Simulation summary

Formula & Theory & Remark & Energy of the substitutional V above the most stable state of V there [eV] & Energy of the pair of substitutional V and a vacancy on Ru sites above the most stable state of V there [eV] & Energy of the V interstitial or interstitialcy above the most stable state of V there [eV] \\
\hline
V diffusion along the (10-12)[1-210] symmetric tilt grain boundary in hcp Ru & RPBE & the same calculation in r2SCAN missed its lab check & 0.00 & 1.49 & 3.24 \\